With TPSS, we obtain for Zr6SnGeSi2 in Amm2 (remark: doubtful: it includes the strain energy of another functional's geometry) a ΔE_mix vs. Cmmm Zr3GeSi and Cmmm Zr3SnSi of 6.027 meV atom⁻¹.